Simulation summary

r2SCAN with semicore states predicts that an O atom (bonded to 2 In and 1 Ga at 1.93 to 2.18 Å) in amorphous InGaZnO4 (defect-free, quenched sample 7) (remark: such values missed their lab check; a learned potential made the glass) has a ¹⁷O NMR quadrupolar coupling parameter C_Q of 4.33 MHz.